## CuTaF8 (P2/c)
r2SCAN+rVV10 results
remark: the magnetic order is undecided
total magnetic moment per atom: 0.20 μB/atom

## Ru₃O₄ (P2/m, no. 10)
r²SCAN results
total magnetic moment per atom: 0.01 μB/atom

## TeSe₂ (P3₁, no. 144)
r2SCAN+D4 results
total magnetic moment per atom: 0.00 μB/atom

## Ga₃Bi₅ (P2/m, no. 10)
r2SCAN+rVV10 results
total magnetic moment per atom: 0.00 μB/atom

## MnGaSi (P4mm)
r²SCAN results
total magnetic moment per atom: 0.73 μB/atom

## Y₂CuHfO₆ (Pc, no. 7)
r²SCAN results
total magnetic moment per atom: 0.00 μB/atom

## PbTa₄O₁₁ (P2/c, no. 13)
r2SCANh results
total magnetic moment per atom: 0.00 μB/atom

## MgAgGa3Bi4 (P-43m)
r2SCAN+rVV10 results
total magnetic moment per atom: 0.00 μB/atom

## IrTa₂O₇ (P4/mbm, no. 127)
r2SCAN+rVV10 results
total magnetic moment per atom: 0.04 μB/atom

## Sr₂Cu₂IrO₅ (P-1, no. 2)
r²SCAN results
total magnetic moment per atom: 0.00 μB/atom

## NaNiVF₇ (Imma, no. 74)
r2SCAN+U results
total magnetic moment per atom: 0.10 μB/atom

## CeCu2O4 (I41/a)
r2SCAN+U results
total magnetic moment per atom: 0.00 μB/atom